beta-silicon nitride, C substitutional on N, charge 0, spin 1/2, on the N site with 3 Si at a mean 1.73 Å, about C3h symmetry, nucleus: Si with 4 N at 1.73 Å, 4.32 Å from the atom with the most spin, mean of 6 alike / hybrid DFT (HSE06) (remark: the isotropic part lacks core polarization) / ²⁹Si Fermi contact term: -0.93 MHz / axial component b of the ²⁹Si hyperfine tensor (A∥ = a + 2b): -0.30 MHz
gas-phase reaction WO2(OiPr)2 → WO2H(OiPr) + Me2CO / transition-state theory on ωB97M-V//PBE0-D3(BJ) (remark: not checked against measurements) / log10[k∞(200 °C)/s⁻¹]: -6.2 / log10[k∞(300 °C)/s⁻¹]: -2.7 / log10[k∞(400 °C)/s⁻¹]: -0.3
the reaction Ti(CH3)2Cl2* + H* → Ti(CH3)Cl2* + CH4* on Al-terminated γ-TiAl(110) / RPBE//rev-vdW-DF2 (remark: this method puts whole depositions too far uphill; may include the slab's own magnetism) / ΔE_r (each adsorbed species calculated separately): -0.24 eV
reaction Ir(acac)3* → Ir(acac)2* + acac* on Ir(111) precovered with 1.9 acac per nm², 1.61 nm² cell, acac: acetylacetonate / rev-vdW-DF2 (remark: the barrier may be too high, as the path starts above the reactants' lowest state; DFT didn't follow the whole path) / d_TS(Ir-O), breaking bond: 2.03 Å / modulus of the imaginary harmonic frequency of the transition structure on a rigid slab: 38 1/cm / q_ads(TS), net Bader charge: -0.28 e / ZPE difference between transition state and initial state: -0.01 eV
amorphous Al2O3 with 7.2 OH per nm², reaction O-H* + MoO2Cl2 → O-MoO2Cl* + HCl at a full inhibitor layer of CF3C2H4SH (bound by CF3C2H4SH + OH* → C3H4SF3* + H2O; 2.7 per nm²), 1.11 nm² cell / ωB97M-V//r²SCAN+rVV10 (remark: not checked against measurements; one patch of a glass that a learned potential made; the slab has a lower form) / energy change of reaction from isolated reactants to adsorbed products: -0.24 eV
H2 on Cp-precovered Rh(111) (2.5 Cp/nm²), A = 1.57 nm² / optB88-vdW//rev-vdW-DF2 (remark: the same calculation in rev-vdW-DF2 missed its lab check on clean surfaces; an adsorbed state may be short-lived) / adsorption energy E_ads (negative = bound): -0.13 eV
gas-phase dissociative electron attachment e⁻ + CoCp(C2H4) → CoCp⁻ + C2H4 / ωB97M-V//ωB97X-D3(BJ) (remark: not checked against measurements; a structure keeps a stray imaginary mode) / E_th (thermochemical, 0 K): 1.04 eV
Si (Fd-3m) with Tl on 1.56% of the Si sites (7.7×10²⁰ cm⁻³), periodic array of neutral dopants, at the undoped r2SCAN lattice, no spin-orbit coupling / TASK on r²SCAN geometries (remark: the same calculation in HSE06 missed its lab check) / calculated Δ(E_C − E_V) of the pristine host with the same density p of jellium-compensated holes: 0.017 eV / m*_opt (undoped host + jellium, same hole concentration): 0.333 m₀ / unscreened plasmon energy of the undoped host at matched hole density in a homogeneous neutralizing background: 1.79 eV
CoCl2 adsorbed on Co(0001) / optB88-vdW//rev-vdW-DF2 (remark: the same calculation in rev-vdW-DF2 missed its lab check on binding energies) / Gibbs adsorption energy within the harmonic approximation at 200 °C and 10 Pa: -2.01 eV / Gibbs adsorption energy within the harmonic approximation at 300 °C and 10 Pa: -1.75 eV / Gibbs adsorption energy within the harmonic approximation at 400 °C and 10 Pa: -1.49 eV
PtAl [P213], free-standing 1.72 nm thick (110) film, 30 atomic layers, both faces Al-terminated and cut 0.65 Å above the next Al/Pt layer, 300 K, current along [1-10] / RPBE on rescaled r²SCAN geometries (remark: not checked against measurements) / ballistic conductance per unit width at E − E_F = -0.2 eV: 7.21 G₀/nm / ballistic conductance per unit width at E − E_F = -0.1 eV: 7.83 G₀/nm / ballistic conductance per unit width at E − E_F = +0.1 eV: 8.35 G₀/nm / ballistic conductance per unit width at E − E_F = +0.2 eV: 7.16 G₀/nm
Sn adatom on a free-standing 1T-HfS2 monolayer with a nearest-neighbour S divacancy across the layer, one vacancy in the top and one in the bottom face, at its final position after adsorption / r²SCAN+rVV10 (remark: the spin state depends on the k-mesh) / site-projected moment of Sn (Hirshfeld scheme): 0.99 μB / net spin moment: 4 μB
Li2PtIn [F-43m], (111) single crystal, transport along [10-1], fully diffuse surface scattering (p = 0) / r²SCAN + a Boltzmann size-effect model (remark: not checked against measurements; its bulk resistivity comes from a calculation that missed its lab check) / thin-film resistivity at 295 K and 5 nm thickness: 17.4 μΩ·cm / thin-film resistivity at 295 K and 10 nm thickness: 13.2 μΩ·cm / thin-film resistivity at 295 K and 20 nm thickness: 10.9 μΩ·cm
amorphous HfO2 with 6.7 OH/nm², isopropanol adsorbed, supercell area of 1.19 nm² / r²SCAN+rVV10 (remark: not checked against measurements; one patch of a glass that a learned potential made) / adsorption energy for molecular (undissociated) adsorption, negative if favorable: -1.25 eV
BHOH* dissociation to BOH* + H* at the (0001) surface of ruthenium / harmonic transition-state theory on rev-vdW-DF2 (remark: this method missed its lab check on barriers; a bond is so stretched that an adsorbate may be little more than its pieces) / log10 of the rate constant of the forward reaction in s⁻¹ at 200 °C: 13.0 / log10 of the rate constant of the forward reaction in s⁻¹ at 300 °C: 13.1 / log10 of the rate constant of the forward reaction in s⁻¹ at 400 °C: 13.1
wurtzite AlN with Ca on 16.7% of the cation sites and Ta on 8.33% of the cation sites, stress-free, one quasi-random Al36Ca8Ta4N48 cell / DFT (LDA) (remark: not checked against measurements) / unit-cell parameter a: 3.225 Å / lattice constant c: 5.063 Å
gas-phase dissociative ionization e⁻ + GeMe2Et → GeMe2⁺ + C2H5 + 2 e⁻ / CCSD(T)//ωB97X-D3(BJ) (remark: not checked against measurements) / E_th (thermochemical, 0 K): 9.88 eV